Simulation summary

Compound & Space group & System & Method & Remark & Result \\
\hline
brucite MgH2O2 & P-3m1 & sheet, 2 layers & r2SCAN+D3(BJ) & - & thickness between the outermost atoms 8.591 Å; mean interlayer distance 4.603 Å \\
AgI-IV & - & sheet, 2 layers & PBE+D3(BJ) & doubtful & thickness between the outermost atoms 10.27 Å \\
CaH4CdO4 & - & neutral H vacancy (site 1 of 2) in a sheet, 20-atom cell & GGA-PBE & - & thickness between the outermost atoms 4.221 Å; mean outward displacement of first-shell atoms from the defect site 0.083 Å; maximum host-atom displacement Δr_max 0.179 Å \\
GeSnI4 & - & point defect Ag_Sn in a sheet, 16.7% Ag & GGA-PBE & - & thickness between the outermost atoms 3.680 Å; mean dopant-site bond length (CN = 6) 3.095 Å; per-atom area change ΔA/A0 -1.994 % \\
Hf2Pt2Se3STe4 & - & sheet & GGA-PBE & doubtful: the cells may differ in a second way, such as a distortion that only some of them made, so their differences needn't come from the stated change & thickness between the outermost atoms 3.514 Å \\
rhombohedral Ga3P3H2 & R3m, rhombohedral & sheet, 2 layers & PBE+D3(BJ) & - & thickness between the outermost atoms 20.82 Å; mean interlayer distance 10.70 Å \\
Ge3Si3P4As2 & - & point defect S_As (next to 2 Ge and 1 Si) in a sheet, 16.7% S & GGA-PBEsol & - & thickness between the outermost atoms 5.087 Å; mean dopant-site bond length (CN = 3) 2.329 Å \\
WMoSe4 & - & neutral point defect v_W in a sheet, 36-atom cell & GGA-PBEsol & - & thickness between the outermost atoms 3.355 Å; mean outward displacement of first-shell atoms from the defect site -0.052 Å; maximum host-atom displacement Δr_max 0.084 Å \\
HfSe2 & - & neutral point defect v_Se in a sheet, 36-atom cell & GGA-PBEsol & - & thickness between the outermost atoms 3.368 Å; mean outward displacement of first-shell atoms from the defect site 0.389 Å; maximum host-atom displacement Δr_max 0.390 Å \\
Bi2InSbTe6 & - & neutral point defect v_Te (next to 4 Bi, 1 In and 1 Sb) in a sheet, 20-atom cell & r2SCAN meta-GGA & - & thickness between the outermost atoms 7.353 Å; mean outward displacement of first-shell atoms from the defect site -0.109 Å; maximum host-atom displacement Δr_max 0.343 Å \\
MoS2 & - & neutral Mo-on-S antisite in a sheet, 36-atom cell & GGA-PBE & - & thickness between the outermost atoms 3.539 Å; mean outward displacement of first-shell atoms from the defect site 0.035 Å; maximum host-atom displacement Δr_max 0.122 Å \\
FePS3 & - & neutral point defect v_Fe in a sheet, 30-atom cell & GGA-PBEsol & - & thickness between the outermost atoms 3.031 Å; mean outward displacement of first-shell atoms from the defect site 0.147 Å; maximum host-atom displacement Δr_max 0.188 Å \\
NbSe2 & - & P substituting for Se in a sheet, under +0.5% of biaxial strain in its plane, 12.5% P & GGA-PBEsol & - & thickness between the outermost atoms 3.435 Å; mean dopant-site bond length (CN = 3) 2.412 Å; per-atom area change ΔA/A0 0.000 % \\
CrOCl & - & neutral point defect v_Cr in a sheet, 24-atom cell & DFT-LDA & - & thickness between the outermost atoms 4.926 Å; mean outward displacement of first-shell atoms from the defect site 0.188 Å; maximum host-atom displacement Δr_max 0.249 Å \\
tetragonal CdCl2 & P-4m2, tetragonal & sheet, 3 layers & r2SCAN+D3(BJ) & doubtful: the cell may not be fully relaxed & thickness between the outermost atoms 13.55 Å; mean interlayer distance 5.306 Å \\
GaSBr & - & point defect As_S in a sheet, 8.33% As & GGA-PBEsol & - & thickness between the outermost atoms 5.812 Å; mean dopant-site bond length (CN = 4) 2.536 Å; per-atom area change ΔA/A0 -0.654 % \\
B2CTe & - & point defect Sb_Te in a sheet, 25% Sb & GGA-PBEsol & - & thickness between the outermost atoms 3.235 Å; mean dopant-site bond length (CN = 3) 2.278 Å; per-atom area change ΔA/A0 -1.001 % \\
trigonal H2NiO2 & P-3m1, trigonal & sheet, 3 layers & rev-vdW-DF2 & - & thickness between the outermost atoms 12.92 Å; mean interlayer distance 4.487 Å \\
NiO2 & - & neutral point defect v_Ni in a sheet, under -1.5% of biaxial strain in its plane, 36-atom cell & GGA-PBEsol & - & thickness between the outermost atoms 1.971 Å; mean outward displacement of first-shell atoms from the defect site 0.082 Å; maximum host-atom displacement Δr_max 0.084 Å \\
Ga8Se5S3 & - & neutral point defect v_S (site 1 of 3) in a sheet, 32-atom cell & GGA-PBEsol & - & thickness between the outermost atoms 4.851 Å; mean outward displacement of first-shell atoms from the defect site -0.224 Å; maximum host-atom displacement Δr_max 0.435 Å \\
tetragonal LiOH & P4/nmm, tetragonal & sheet, 2 layers & rev-vdW-DF2 & - & thickness between the outermost atoms 7.980 Å; mean interlayer distance 4.330 Å \\
Al4TeSeS2 & - & neutral point defect v_Se in a sheet, 32-atom cell & r2SCAN meta-GGA & - & thickness between the outermost atoms 5.168 Å; mean outward displacement of first-shell atoms from the defect site -0.222 Å; maximum host-atom displacement Δr_max 0.292 Å \\
Sb2Te3 & - & point defect Br_Te (6-fold site) in a sheet, 8.33% Br & GGA-PBE & - & thickness between the outermost atoms 7.365 Å; mean dopant-site bond length (CN = 6) 3.230 Å; per-atom area change ΔA/A0 1.472 % \\
TaSe2 & - & point defect Y_Ta in a sheet, 14.3% Y & GGA-PBE & - & thickness between the outermost atoms 3.473 Å; mean dopant-site bond length (CN = 6) 2.830 Å; per-atom area change ΔA/A0 4.024 % \\
HfZrTiSe6 & - & neutral point defect Se_Hf in a sheet, 36-atom cell & GGA-PBE & - & thickness between the outermost atoms 3.155 Å; mean outward displacement of first-shell atoms from the defect site -0.037 Å; maximum host-atom displacement Δr_max 0.063 Å \\
MoTe4Br & - & neutral point defect v_Mo in a sheet, 36-atom cell & GGA-PBEsol & - & thickness between the outermost atoms 4.822 Å; mean outward displacement of first-shell atoms from the defect site 0.013 Å; maximum host-atom displacement Δr_max 0.711 Å \\
Te & - & (0001) film, about 8 Å thick, with S for the outermost Te & GGA-PBEsol & - & thickness between the outermost atoms 4.059 Å \\
WSTe & - & Sb substituting for Te in a sheet, 14.3% Sb & GGA-PBE & - & thickness between the outermost atoms 3.444 Å; mean dopant-site bond length (CN = 3) 2.791 Å; per-atom area change ΔA/A0 0.993 % \\
In2SeS & - & neutral point defect v_Se in a sheet, 36-atom cell & GGA-PBE & - & thickness between the outermost atoms 5.500 Å; mean outward displacement of first-shell atoms from the defect site -0.281 Å; maximum host-atom displacement Δr_max 0.338 Å \\
Sb2Se2Te & - & point defect As_Te in a sheet, 14.3% As & GGA-PBE & - & thickness between the outermost atoms 7.236 Å; mean dopant-site bond length (CN = 6) 2.979 Å; per-atom area change ΔA/A0 -0.832 % \\
SbInSeTe2 & - & neutral Te vacancy (next to 3 Sb) in a sheet, 35-atom cell & GGA-PBEsol & - & thickness between the outermost atoms 6.752 Å; mean outward displacement of first-shell atoms from the defect site -0.091 Å; maximum host-atom displacement Δr_max 0.176 Å \\
PbSnSe2Te & - & neutral Se vacancy (next to 3 Sn) in a sheet, 35-atom cell & GGA-PBE & - & thickness between the outermost atoms 8.077 Å; mean outward displacement of first-shell atoms from the defect site 0.211 Å; maximum host-atom displacement Δr_max 0.650 Å \\